First-principles data

Compound; Symmetry; Case; Functional; Remark; Residual resistivity ρ_0 [μΩ-cm]; Specific residual resistivity of the defects ρ_0/c [μΩ cm per % of sites]
Ta2N; P-3m1, no. 164; randomly placed B atoms on N sites, concentration 9% on the nitrogen sublattice, 3.0 per 100 sites overall, frozen ions, orientationally averaged; PBEsol + Kubo-Greenwood; "not checked against measurements; the extrapolation to zero broadening is over 20% unsure"; 8.2; 2.7
Ti; P6_3/mmc, no. 194; randomly placed interstitial H atoms, defect-to-lattice-site ratio 12.0:100, frozen ions, orientationally averaged; LDA + Kubo-Greenwood on PBEsol geometries; "not checked against measurements; the extrapolation to zero broadening is over 20% unsure"; 47.0; 3.9
Mo; Im-3m, no. 229; randomly placed P atoms on Mo sites, defect-to-lattice-site ratio 3.0:100, frozen ions, orientationally averaged; r2SCAN + Kubo-Greenwood on PBEsol geometries; not checked against measurements; 23.7; 7.9
IrAl; Pm-3m, no. 221; randomly placed Ir vacancies, concentration 24% on the iridium sublattice, 11.8 per 100 sites overall, frozen ions, orientationally averaged; PBEsol + Kubo-Greenwood; "not checked against measurements; spin-orbit coupling, which is left out, would probably raise it"; 131; 11
Rh; Fm-3m, no. 225; randomly placed Al atoms on Rh sites, defect-to-lattice-site ratio 2.9:100, frozen ions, orientationally averaged; LDA + Kubo-Greenwood on PBEsol geometries; not checked against measurements; 9.6; 3.3
Ta; Im-3m, no. 229; randomly placed Si atoms on Ta sites, defect-to-lattice-site ratio 12.0:100, frozen ions, orientationally averaged; PBEsol + Kubo-Greenwood; not checked against measurements; 65.8; 5.5
HfN; Fm-3m, no. 225; randomly placed O atoms on N sites, concentration 24% on the nitrogen sublattice, 12.0 per 100 sites overall, frozen ions, orientationally averaged; r2SCAN + Kubo-Greenwood on PBEsol geometries; not checked against measurements; 25.5; 2.1
TiAl; P4/mmm, no. 123; randomly placed Ti atoms on Al sites, concentration 6% on the aluminum sublattice, 2.9 per 100 sites overall, frozen ions, orientationally averaged; LDA + Kubo-Greenwood on PBEsol geometries; not checked against measurements; 57.2; 19
TiC; Fm-3m, no. 225; randomly placed Ti vacancies, concentration 24% on the titanium sublattice, 12.0 per 100 sites overall, frozen ions, orientationally averaged; PBEsol + Kubo-Greenwood; "not checked against measurements; many defects may have changed form on relaxing; some light atoms bonded to each other; not fully relaxed"; 259; 22
Al3Ni; Pnma, no. 62; randomly placed Ni vacancies, concentration 25% on the nickel sublattice, 6.2 per 100 sites overall, frozen ions, orientationally averaged; PBEsol + Kubo-Greenwood; not checked against measurements; 31.8; 5.1
NiAl; Pm-3m, no. 221; randomly placed Ni vacancies, concentration 12% on the nickel sublattice, 6.1 per 100 sites overall, frozen ions, orientationally averaged; r2SCAN + Kubo-Greenwood on PBEsol geometries; not checked against measurements; 21.3; 3.5
CoSi2; Fm-3m, no. 225; randomly placed Ge atoms on Si sites, concentration 4% on the silicon sublattice, 2.9 per 100 sites overall, frozen ions, orientationally averaged; r2SCAN + Kubo-Greenwood on PBEsol geometries; "not checked against measurements; the extrapolation to zero broadening is over 20% unsure; unreliable and perhaps mostly an artifact, as the method gives even the perfect crystal a sizable resistivity"; 0.98; 0.34